Simulation summary

| compound | symmetry | system | functional | remark | surface energy [J/m2] |
|---|---|---|---|---|---|
| Hf4AlC2Te | P-6m2 | (11-20) surface, 6.7 Å film | hybrid DFT (HSE06) | doubtful: it includes the strain energy of another functional's geometry | 1.97 |
| CuGePS | R3m, rhombohedral | (11-20) surface, slab thickness = 9.3 Å | SevenNet-l3i5 (machine-learned potential) | - | 0.48 |
| InGeI3 | Cmcm, orthorhombic | (110) surface, slab thickness = 8.3 Å | DFT (r2SCAN) | - | 0.10 |
| PtSeTe | P21/m | (010) surface, 9.8 Å film | DFT-PBEsol | - | 0.96 |
| BaIrIn2 | Cmcm | (110) surface, 4.1 Å film | DFT (r2SCAN) | - | 0.76 |
| AgCu3 | P4/mmm | (110) surface, 9.5 Å film | r2SCAN+SOC | doubtful: it includes the strain energy of another functional's geometry | 1.40 |
| BaSe2S | P-42_1m, tetragonal | (100) surface, slab thickness = 10.6 Å | SevenNet-l3i5 (machine-learned potential) | - | 0.21 |
| Mn2AsSb | P-6m2 | (11-20) surface, 7.5 Å film | DFT (LDA) | doubtful: it includes the strain energy of another functional's geometry | 1.14 |
| intermetallic Ni2AuIn2 | P4/mbm, tetragonal | (101) surface, slab thickness = 12.0 Å | hybrid DFT (HSE06) | doubtful: it includes the strain energy of another functional's geometry | 1.24 |
| BaSrW2O8 | I-4m2 | (100) surface, 3.9 Å film | DFT (r2SCAN) | - | 0.36 |
| Heusler NbNi2Ga | Fm-3m | (110) surface, 8.4 Å film | MS1 | doubtful: it includes the strain energy of another functional's geometry | 2.03 |
| intermetallic LaZnAl | C2/m, monoclinic | (110) surface, slab thickness = 3.9 Å | DFT-PBEsol | - | 1.36 |
| zinc cadmium oxide (Zn2CdO3) | Cmc2_1, orthorhombic | (100) surface, slab thickness = 10.1 Å | DFT (r2SCAN) | - | 1.13 |
| NiAs-type BaO | P6_3/mmc, hexagonal | (10-10) surface, slab thickness = 13.0 Å | HISS | doubtful: it includes the strain energy of another functional's geometry | 0.68 |
| manganese nickel phosphide (MnNiP) | P4/nmm, tetragonal | (100) surface, slab thickness = 8.4 Å | PET-OMat-S (machine-learned potential) | - | 1.61 |
| Ti2Ta2Zn | Fmmm | (010) surface, 4.3 Å film | MACE-MPA-0 (machine-learned potential) | - | 1.73 |
| PtAg2 | P-3m1 | (10-11) surface, 11.4 Å film | r2SCAN+SOC | doubtful: it includes the strain energy of another functional's geometry | 1.45 |
| intermetallic Sr2CaAu2 | P4/mbm, tetragonal | (101) surface, slab thickness = 11.8 Å | BLYP | doubtful: it includes the strain energy of another functional's geometry | 0.71 |
| Y2Ba2Ge2O | I4/mmm, tetragonal | (100) surface, slab thickness = 11.6 Å | DFT (r2SCAN) | - | 1.06 |
| intermetallic Co2Pd2Ni5 | C2/m, monoclinic | (100) surface, slab thickness = 15.4 Å | DFT-PBEsol | - | 2.94 |
| intermetallic La2RuZn4 | P4/nmm, tetragonal | (100) surface, slab thickness = 10.6 Å | DFT (r2SCAN) | - | 1.10 |
| intermetallic TiTa6Nb2 | P-3m1, trigonal | (11-20) surface, slab thickness = 6.9 Å | DFT (r2SCAN) | - | 2.43 |
| intermetallic SrPtGa3 | I4mm, tetragonal | (100) surface, slab thickness = 13.1 Å | DFT (r2SCAN) | - | 0.96 |
| La4SbSe2S | Imma, orthorhombic | (110) surface, slab thickness = 15.2 Å | PET-OMat-S (machine-learned potential) | - | 0.42 |